With transition-state theory on ωB97M-V//r2SCAN+rVV10, we obtain for the etch step (*O)Si(CH3)3 + HF(g) + MeOH(g) → (*O)SiF(CH3)2 + CH3OH(g) + CH4(g) (HF replacing CH3, with MeOH as the proton's relay) on α-cristobalite SiO2(101) with surface densities of 2.4 × 10^14 cm⁻² OSiMe3 and 2.4 × 10^14 cm⁻² OH (1.63 nm² cell) (remark: r2SCAN+rVV10 missed its lab check on barriers) a lg(k/s⁻¹) at 25 °C, reactant already adsorbed of -25.8, a lg(k/s⁻¹) at 250 °C, reactant already adsorbed of -9.6 and a lg(k/s⁻¹) at 600 °C, reactant already adsorbed of -0.9.